compound & symmetry & case & theory & remark & result \\
\hline
amorphous In-Ga-Zn-O (In:Ga:Zn = 5:1:3) & - & O atom (neighbours Zn at 2.08 Å (which has 4 O), In at 2.17 Å (6 O), In at 2.18 Å (6 O), In at 2.29 Å (5 O)), defect-free, quenched sample 5 & HSE06 ΔSCF on r2SCAN geometries & not checked against measurements; a learned potential made the glass & ΔBE(O 1s) relative to the O mean in the defect-free film -0.22 eV \\
SiO2/Si(001) stack (structure 3) & - & O atom (bonded to 2 Si at 1.60 Å with an angle of 156°; 3.2 Å from the defect's centre; 4.6 Å into the amorphous SiO2 from the other interface) at an O dangling bond (backed by one Si) with Cl in place of the O (charge 0; 5.5 Å into the amorphous SiO2 from the interface) in a stack & HSE06 ΔSCF & atoms' shifts narrowly missed their lab check; one small model of the interface & defect-induced shift in the O 1s binding energy of the same atom -0.38 eV \\
alpha-quartz GeO2 & P3121 & Hf on Ge's site next to a vacancy of O, charge +2, atom: O with 1 Ge at 1.74 Å and 1 Hf at 1.97 Å, 1.9 Å from the defect & HSE06 ΔSCF on r2SCAN geometries & such values missed their lab check & ΔEB(O 1s) relative to the perfect crystal 0.23 eV \\
non-crystalline Hf0.5Zr0.5O2 layer over a non-crystalline SiO2 underlayer & - & O atom (bonded to 2 Zr at 2.04 to 2.12 Å and 1 Hf at 2.21 Å; 3.5 Å from the defect's centre; 1.3 Å into the amorphous Hf0.5Zr0.5O2 from the interface) at an O vacancy (charge +2; 2.7 Å into the amorphous Hf0.5Zr0.5O2 from the interface) in a stack & PBEsol ΔSCF on HSE06 geometries & atoms' shifts narrowly missed their lab check; one small model of the interface; includes a wider rearrangement of the stack; atoms move off their sites & defect-induced shift in the O 1s binding energy of the same atom 1.17 eV; ΔEB^initial(O 1s) vs. the same atom without the defect 1.24 eV; final-state relaxation contribution to the O 1s BE shift vs. the same atom with no defect -0.07 eV \\
MgO & - & Pt_{Mg}, charge +2, atom: O with 1 Pt at 2.05 Å and 5 Mg at 2.14 to 2.23 Å, 2.0 Å from the defect & HSE06 ΔSCF on r2SCAN geometries & such values missed their lab check & ΔEB(O 1s) relative to the perfect crystal 1.75 eV \\
amorphous In-Ga-Zn-O (In:Ga:Zn = 4:1:1) & - & O atom (of a hydroxyl; neighbours Ga at 2.12 Å (which has 5 O), In at 2.19 Å (6 O), In at 2.29 Å (6 O); H at 0.986 Å; 0.99 Å from the defect) at interstitial H (charge +1; as a hydroxyl; nearest metals Ga at 2.7 Å, Ga at 2.7 Å, In at 2.8 Å, In at 2.8 Å and In at 3.0 Å) & r2SCAN ΔSCF & a learned potential made the glass; without the cell's charged background, about 0.2 eV higher per unit of positive charge & ΔBE(O 1s) relative to the O mean in the defect-free film 1.09 eV \\
non-crystalline HfO2 layer over a non-crystalline Al2O3 underlayer & - & O atom (bonded to 2 Al at 1.70 to 1.76 Å with an angle of 145°; 4.4 Å from the defect's centre; 5.5 Å into the amorphous Al2O3 from the other interface) at an O vacancy (charge 0; 4.2 Å into the amorphous Al2O3 from the interface) in a stack & r2SCAN ΔSCF on HSE06 geometries & atoms' shifts narrowly missed their lab check; one small model of the interface; not converged with the cell's size & defect-induced shift in the O 1s binding energy of the same atom 0.16 eV \\
amorphous In-Ga-Zn-O (In:Ga:Zn = 1:4:1) & - & O atom (neighbours Ga at 1.84 Å (which has 4 O), Ga at 1.96 Å (5 O), In at 2.11 Å (5 O)), defect-free, quenched sample 3 & r2SCAN ΔSCF & not checked against measurements; a learned potential made the glass & ΔBE(O 1s) relative to the O mean in the defect-free film -0.36 eV \\
anatase TiO2 & I41/amd & Bi on Ti's site, charge -1, atom: O with 2 Ti at 1.91 to 1.95 Å and 1 Bi at 2.30 Å, 2.3 Å from the defect & PBEsol ΔSCF on r2SCAN geometries & such values missed their lab check & ΔEB(O 1s) relative to the perfect crystal -0.37 eV \\
Hf0.5Zr0.5O2/SiO2/Si(001) & - & O atom (bonded to 1 H at 0.97 Å, 1 Si at 1.68 Å and 1 Zr at 2.36 Å; bonded to the added H; 0.3 Å into the amorphous Hf0.5Zr0.5O2 from the SiO2/Hf0.5Zr0.5O2 interface nearest the channel's lower face) at interstitial H (charge +1; 1.0 Å into the amorphous Hf0.5Zr0.5O2 from the SiO2/Hf0.5Zr0.5O2 interface nearest the channel's lower face) in a stack & PBEsol ΔSCF on HSE06 geometries & atoms' shifts narrowly missed their lab check; one small model of the interface; a final state kept from drawing electrons into an empty level; includes this model's interface dipole & O 1s core-level shift (CLS) referenced to the mean binding energy within the a-SiO2 on the channel's upper side in the absence of the defect 1.87 eV; initial-state contribution to the O 1s core-level shift, referenced to the mean line in the defect-free amorphous SiO2 on the channel's upper face 1.78 eV; final-state part of the O 1s CLS referenced to the defect-free amorphous SiO2 mean line on the channel's upper face 0.09 eV \\
amorphous-Al2O3/β-Ga2O3(-201) stack & - & O atom (bonded to 3 Al at 1.80 to 1.90 Å; 2.9 Å from the defect's centre; 4.5 Å into the amorphous Al2O3 from the interface) at an O vacancy (charge 0; 1.9 Å into the amorphous Al2O3 from the interface) in a stack & r2SCAN ΔSCF on HSE06 geometries & atoms' shifts narrowly missed their lab check; one small model of the interface; the glass has partly ordered; includes this model's interface dipole & O 1s XPS binding-energy shift relative to the mean peak position in defect-free β-Ga2O3 -0.93 eV \\
non-crystalline Al2O3 layer over a non-crystalline InGa3Zn2O8 underlayer & - & added O atom (bonded to 1 Ga at 1.89 Å, 1 Zn at 2.02 Å and 2 In at 2.20 to 2.36 Å; 6.4 Å into the amorphous InGa3Zn2O8 from the interface) at interstitial O (charge 0; 6.4 Å into the amorphous InGa3Zn2O8 from the interface) in a stack & PBEsol ΔSCF on HSE06 geometries & atoms' shifts narrowly missed their lab check; one small model of the interface; includes a wider rearrangement of the stack; atoms move off their sites & O 1s core-electron binding energy shift (ΔCEBE), zeroed at the interior average of the amorphous InGa3Zn2O8 film without the defect -0.09 eV; initial-state O 1s CLS vs. the mean line of the defect-free a-InGa3Zn2O8 interior 0.08 eV; core-hole screening part of the oxygen 1s XPS peak shift from the mean position inside the defect-free amorphous InGa3Zn2O8 layer -0.17 eV \\
a-InGaO (In:Ga = 2:1) & - & O atom (neighbours In at 2.04 Å (which has 5 O), In at 2.09 Å (6 O), In at 2.13 Å (5 O); 2.42 Å from the defect) at interstitial H (charge -1; as H on metal; nearest metals In at 1.8 Å, In at 2.0 Å, In at 3.0 Å, In at 3.4 Å and Ga at 3.5 Å) & r2SCAN ΔSCF & not checked against measurements; a learned potential made the glass; usually not the lowest form at this charge; includes a lasting rearrangement of the glass; without the cell's charged background, about 0.2 eV higher per unit of positive charge & ΔBE(O 1s) relative to the O mean in the defect-free film -0.47 eV \\
dimerized Ge(100) (2×1) fully covered by OH/H pairs, one per dimer, with the OH groups in line along one side of the row & - & O atom (in C9H21O3Ti; bonded to C and Ti; one of 3 alike) of the adsorbed product of the step O-H* + Ti(OiPr)4 → O-Ti(OiPr)3* + iPrOH, coverage 0.78 per nm² & HSE06 ΔSCF on r2SCAN+rVV10 geometries & not checked against measurements; the product may have lower forms & O 1s core-level shift (CLS) vs. O bonded to C and Ti in gas-phase Ti(OiPr)4 -0.49 eV \\
a-InZnO (In:Zn = 5:1) & - & O atom (of those within 4 Å) whose 1s level changes most at an O vacancy (charge +2) & LAK ΔSCF on r2SCAN geometries & not checked against measurements; a learned potential made the glass; without the cell's charged background, about 0.2 eV higher per unit of positive charge; some sites aren't minima in HSE06; some sites include a lasting rearrangement of the glass & average O 1s binding energy shift of the 13 O atoms coordinated by 4 In, with respect to the O average in the defect-free film 0.46 eV \\
amorphous In-Ga-Zn oxide (In:Ga:Zn = 2:3:1) & - & O atom (of a hydroxyl; neighbours Zn at 2.18 Å (which has 6 O), In at 2.20 Å (3 O), In at 2.28 Å (6 O); H at 1.001 Å; 1.0 Å from the defect) at interstitial H (charge -1; as a hydroxyl; nearest metals Zn at 2.2 Å, In at 2.4 Å, In at 2.6 Å, In at 2.8 Å and Ga at 3.3 Å) & HSE06 ΔSCF on r2SCAN geometries & a learned potential made the glass; metals trap two of the electrons, and in HSE06 such forms are almost never as stable as charge +1; without the cell's charged background, about 0.2 eV higher per unit of positive charge & ΔBE(O 1s) relative to the O mean in the defect-free film 0.81 eV \\